Calculated properties

## amorphous multicomponent oxide with In, Ga and Zn cations in a mole ratio of 2:1:2, H atom (of a hydroxyl; nearest O at 0.992 and 1.73 Å; its O has Zn at 1.92 Å (which has 4 O), In at 2.46 Å (4 O), In at 2.59 Å (6 O)) at interstitial H (charge -1; as a hydroxyl; nearest metals Zn at 2.5 Å, In at 2.8 Å, In at 3.0 Å, In at 3.1 Å and Zn at 3.2 Å)
HSE06 on r2SCAN geometries results
remark: such values missed their lab check, which had only other elements; a learned potential made the glass; metals trap two of the electrons, and in HSE06 such forms are almost never as stable as charge +1
nuclear quadrupole coupling constant C_Q of ²H: 0.217 MHz
asymmetry parameter of the nuclear quadrupole interaction: 0.05

## amorphous multicomponent oxide with In, Ga and Zn cations in a mole ratio of 3:2:1, H atom (of a hydroxyl; nearest O at 0.992 and 1.65 Å; its O has Zn at 2.01 Å (which has 4 O), Ga at 2.03 Å (5 O), Zn at 2.12 Å (4 O)) at interstitial H (charge +1; as a hydroxyl; nearest metals Ga at 2.4 Å, Zn at 2.4 Å, Zn at 2.6 Å, In at 2.6 Å and In at 2.7 Å)
LAK on r2SCAN geometries results
remark: such values missed their lab check, which had only other elements; a learned potential made the glass
nuclear quadrupole coupling constant C_Q of ²H: 0.201 MHz
asymmetry parameter of the nuclear quadrupole interaction: 0.06